Calculated properties

Calculations on the gas-phase ligand exchange Ti(CH3)Cl3 + SiH(CH3)3 → TiH(CH3)Cl2 + SiCl(CH3)3 with transition-state theory with Eckart tunneling on ωB97M-V//ωB97X-D3(BJ) (remark: not checked against measurements) yield a log10 of the reaction probability per collision (100 °C, high-pressure limit) of -19.9, a log10 of the reaction probability per collision (200 °C, high-pressure limit) of -17.0, a log10 of the reaction probability per collision (300 °C, high-pressure limit) of -15.1 and a log10 of the reaction probability per collision (400 °C, high-pressure limit) of -13.7.
With r²SCAN, we obtain for Y on Hf's site next to a vacancy of O in HfSiO4 (I41/amd) (in its lowest form at each charge) (remark: the pair may not be bound; the supercell may bias an open shell's anisotropy; not checked against measurements) a lowest principal value of the elastic dipole (positive if it expands the crystal) (charge -2, Fermi level at the valence band top) of 5.2 eV, a middle principal value of the elastic dipole (positive if it expands the crystal) (charge -2, Fermi level at the valence band top) of 12.6 eV and a highest principal value of the elastic dipole (positive if it expands the crystal) (charge -2, Fermi level at the valence band top) of 15.4 eV.
With HSE06 on r²SCAN geometries, we obtain for a Ga atom (bonded to 4 O; 3.17 Å from the defect) at an O vacancy (charge +2; the missing O was bonded to 1 In and 2 Ga; nearest metals Ga at 1.8 Å, In at 2.4 Å, Ga at 2.7 Å, Ga at 3.2 Å and In at 3.6 Å) in amorphous In-Ga-Zn-O (In:Ga:Zn = 1:1:2) (remark: such values missed their lab check; a learned potential made the glass) a quadrupole coupling C_Q of ⁷¹Ga of 20.5 MHz.
Calculations on the gas-phase reaction HfEt(OMe)3 → Hf(OMe)3 + Et with a collision-limit estimate on PBE0-D3(BJ) (remark: not checked against measurements) yield a log10 of an upper bound on the high-pressure rate constant in s⁻¹ (200 °C) of -11.4, a log10 of an upper bound on the high-pressure rate constant in s⁻¹ (300 °C) of -5.9 and a log10 of an upper bound on the high-pressure rate constant in s⁻¹ (400 °C) of -2.0.
Calculations on one Ar atom in a-GeO₂ (at one cell's bottleneck, in a ring of 7 Ge and 7 O atoms, centred 2.36 Å from the nearest atom of the undisturbed glass, closest contact Ar to O 2.77 Å) with rev-vdW-DF2 on r²SCAN+rVV10 geometries (remark: not checked against measurements; a learned potential made the glass) yield a barrier to permeation (highest point of the easiest path through the glass, relative to the free gas) of 0.69 eV and a barrier to diffusion (highest point of the easiest path through the glass, relative to the lowest site) of 0.90 eV.
Calculations on missing oxygen atom in the amorphous InGaZnO₄ network (64 electron-trapping sites sampled, Fermi level at the CBM) with r²SCAN (remark: a learned potential made the glass; not checked against measurements) yield a share of sites whose stable charge is 0 of 14 %.
Calculations on the band of the twist of NH2 bonded to Hf and Si (mixed with the rock of NH2 bonded to Hf and Si; one mode per cell) at the reacting site before the step N-Hf(NH2)(NEtMe)2* + NH3 → N-Hf(NH2)2(NEtMe)* + HNEtMe (earlier: Hf(NEtMe)4 binds at N-H and loses NEtMe as HNEtMe, then NH3 replaces the grafted group's NEtMe with NH2, releasing HNEtMe) on β-Si₃N₄(0001) surface terminated with 6.0 NH₂ and 6.0 NH per nm² (1.5 nm² supercell) with r²SCAN+rVV10 yield a share of the named motion in the band of 61 %.
With HSE, we obtain for the Ge_C-Mg_C associate in C (Fd3̄m, No. 227) (charge +1, spin 1/2, about Cs symmetry, nucleus: Mg with 9 C at 1.83 to 2.12 Å and 1 Ge at 2.25 Å, part of the defect, 1.86 Å from the atom with the most spin) (remark: the isotropic part lacks core polarization) a principal ²⁵Mg hyperfine value (smallest in size) of 3.25 MHz, a principal ²⁵Mg hyperfine value (middle in size) of 3.34 MHz and a principal ²⁵Mg hyperfine value (largest in size) of -4.92 MHz.